HSE06 predicts that an O vacancy holding one H (charge 0; as H on metal; the missing O was bonded to 2 In, 1 Ga and 1 Zn; nearest metals In at 1.7 Å, In at 1.8 Å, Ga at 2.5 Å, Zn at 2.6 Å and Zn at 3.2 Å) in amorphous In-Ga-Zn oxide (In:Ga:Zn = 2:1:3) (remark: not checked against measurements; a learned potential made the glass) has an energy above the average of the two neighbouring charge states (positive values indicate a form that is never stable) of 0.93 eV.
HSE06 predicts that an O vacancy (charge +1; the missing O was bonded to 2 Ga and 1 Zn; nearest metals Ga at 1.7 Å, Ga at 1.8 Å, Zn at 2.2 Å, Zn at 3.0 Å and Ga at 3.0 Å) in amorphous Ga-Zn oxide (Ga:Zn = 2:1) (remark: not checked against measurements; a learned potential made the glass) has an energy above the average of the two neighbouring charge states (positive values indicate a form that is never stable) of 1.01 eV.
HSE06 gives an O vacancy (charge +1; the missing O was bonded to 1 In, 1 Ga and 1 Zn; nearest metals In at 2.0 Å, Zn at 2.0 Å, Ga at 2.6 Å, Ga at 3.2 Å and In at 3.8 Å) in amorphous InGaZnO4 (cooled at 3 K/ps) (remark: not checked against measurements; a learned potential made the glass; it may ionize in a larger cell) an energy above the average of the two neighbouring charge states (positive values indicate a form that is never stable) of 0.84 eV.
HSE06 predicts that an O vacancy (charge +1; the missing O was bonded to 3 In and 1 Zn; nearest metals Zn at 1.9 Å, In at 2.0 Å, In at 2.4 Å, In at 2.7 Å and Zn at 3.5 Å) in amorphous multicomponent oxide with In, Ga and Zn cations in a mole ratio of 2:1:1 (remark: not checked against measurements; a learned potential made the glass) has an energy above the average of the two neighbouring charge states (positive values indicate a form that is never stable) of 1.13 eV.
HSE06 predicts that an O vacancy (charge +1; the missing O was bonded to 1 In and 3 Zn; nearest metals Zn at 1.6 Å, In at 2.1 Å, Zn at 2.1 Å, Zn at 2.5 Å and Zn at 3.1 Å) in amorphous In-Zn oxide (In:Zn = 1:3) (remark: not checked against measurements; a learned potential made the glass; it may ionize in a larger cell) has an energy above the average of the two neighbouring charge states (positive values indicate a form that is never stable) of 0.09 eV.
HSE06 predicts that an O vacancy (charge +1; the missing O was bonded to 2 Ga and 1 Zn; nearest metals Ga at 1.7 Å, Zn at 2.9 Å, Ga at 3.0 Å, Ga at 3.1 Å and Ga at 3.3 Å) in amorphous multicomponent oxide with In, Ga and Zn cations in a mole ratio of 1:3:2 (remark: not checked against measurements; a learned potential made the glass) has an energy above the average of the two neighbouring charge states (positive values indicate a form that is never stable) of 1.28 eV.
HSE06 gives an O vacancy (charge +1; the missing O was bonded to 4 In; nearest metals In at 1.9 Å, In at 2.0 Å, In at 2.5 Å, Zn at 2.9 Å and In at 3.0 Å) in a-InZnO (In:Zn = 1:2) (remark: not checked against measurements; a learned potential made the glass; it may ionize in a larger cell) an energy above the average of the two neighbouring charge states (positive values indicate a form that is never stable) of 0.32 eV.
HSE06 gives an O vacancy (charge +1; the missing O was bonded to 3 Ga and 1 Zn; nearest metals Ga at 1.6 Å, Ga at 1.9 Å, Zn at 2.6 Å, Ga at 2.8 Å and Ga at 3.6 Å) in a-GaZnO (Ga:Zn = 5:1) (remark: not checked against measurements; a learned potential made the glass) an energy above the average of the two neighbouring charge states (positive values indicate a form that is never stable) of 0.96 eV.
HSE06 gives an O vacancy (charge +1; the missing O was bonded to 2 In and 2 Ga; nearest metals Ga at 1.9 Å, In at 2.3 Å, Ga at 2.5 Å, In at 2.8 Å and In at 3.6 Å) in amorphous multicomponent oxide with In, Ga and Zn cations in a mole ratio of 2:3:1 (remark: not checked against measurements; a learned potential made the glass; it may ionize in a larger cell) an energy above the average of the two neighbouring charge states (positive values indicate a form that is never stable) of 0.05 eV.
HSE06 predicts that an O vacancy holding one H (charge 0; as H on metal; the missing O was bonded to 1 Ga and 3 Zn; nearest metals Zn at 1.7 Å, Ga at 1.8 Å, Zn at 2.0 Å, In at 3.2 Å and Ga at 3.5 Å) in amorphous multicomponent oxide with In, Ga and Zn cations in a mole ratio of 3:2:1 (remark: not checked against measurements; a learned potential made the glass) has an energy above the average of the two neighbouring charge states (positive values indicate a form that is never stable) of 1.57 eV.
HSE06 gives an O vacancy (charge +1; the missing O was bonded to 2 In and 1 Ga; nearest metals In at 1.9 Å, In at 2.1 Å, Ga at 2.3 Å, In at 3.3 Å and In at 3.7 Å) in amorphous multicomponent oxide with In, Ga and Zn cations in a mole ratio of 3:1:2 (remark: not checked against measurements; a learned potential made the glass; it may ionize in a larger cell) an energy above the average of the two neighbouring charge states (positive values indicate a form that is never stable) of 0.57 eV.
HSE06 gives an O vacancy (charge +1; the missing O was bonded to 2 In and 1 Ga; nearest metals Ga at 1.7 Å, In at 1.9 Å, In at 2.7 Å, Ga at 3.1 Å and Ga at 3.3 Å) in a-InGaO (In:Ga = 1:1) (remark: not checked against measurements; a learned potential made the glass) an energy above the average of the two neighbouring charge states (positive values indicate a form that is never stable) of 1.18 eV.
HSE06 gives an O vacancy (charge +1; the missing O was bonded to 1 In, 1 Ga and 1 Zn; nearest metals Ga at 1.8 Å, Zn at 2.1 Å, In at 2.4 Å, Zn at 3.3 Å and Zn at 3.8 Å) in amorphous In-Ga-Zn oxide (In:Ga:Zn = 5:1:6) (remark: not checked against measurements; a learned potential made the glass; it may ionize in a larger cell) an energy above the average of the two neighbouring charge states (positive values indicate a form that is never stable) of 1.11 eV.
HSE06 predicts that an O vacancy (charge +1; the missing O was bonded to 3 In and 1 Ga; nearest metals Ga at 1.8 Å, In at 2.4 Å, In at 2.4 Å, In at 2.5 Å and Ga at 3.6 Å) in amorphous multicomponent oxide with In, Ga and Zn cations in a mole ratio of 2:1:2 (remark: not checked against measurements; a learned potential made the glass) has an energy above the average of the two neighbouring charge states (positive values indicate a form that is never stable) of 1.29 eV.
HSE06 gives an O vacancy (charge +1; the missing O was bonded to 2 Ga and 1 Zn; nearest metals Ga at 1.1 Å, Ga at 2.1 Å, Zn at 2.4 Å, Zn at 3.1 Å and Zn at 3.6 Å) in amorphous multicomponent oxide with In, Ga and Zn cations in a mole ratio of 1:3:6 (remark: not checked against measurements; a learned potential made the glass) an energy above the average of the two neighbouring charge states (positive values indicate a form that is never stable) of 1.39 eV.
HSE06 gives an O vacancy (charge +1; the missing O was bonded to 3 Ga; nearest metals Ga at 1.8 Å, Ga at 2.0 Å, Ga at 2.2 Å, Ga at 3.1 Å and Zn at 3.1 Å) in amorphous multicomponent oxide with In, Ga and Zn cations in a mole ratio of 1:4:1 (remark: not checked against measurements; a learned potential made the glass; it may ionize in a larger cell) an energy above the average of the two neighbouring charge states (positive values indicate a form that is never stable) of 0.60 eV.
HSE06 gives an O vacancy (charge +1; the missing O was bonded to 4 Zn; nearest metals Zn at 1.9 Å, Zn at 1.9 Å, Zn at 2.7 Å, Zn at 2.7 Å and Zn at 3.4 Å) in amorphous multicomponent oxide with In, Ga and Zn cations in a mole ratio of 1:1:4 (remark: not checked against measurements; a learned potential made the glass; it may ionize in a larger cell) an energy above the average of the two neighbouring charge states (positive values indicate a form that is never stable) of 0.45 eV.
HSE06 gives an O vacancy (charge +1; the missing O was bonded to 1 In, 1 Ga and 1 Zn; nearest metals Ga at 1.7 Å, In at 2.0 Å, Zn at 2.3 Å, In at 3.2 Å and Zn at 3.4 Å) in amorphous In-Ga-Zn oxide (In:Ga:Zn = 4:2:3) (remark: not checked against measurements; a learned potential made the glass) an energy above the average of the two neighbouring charge states (positive values indicate a form that is never stable) of 0.65 eV.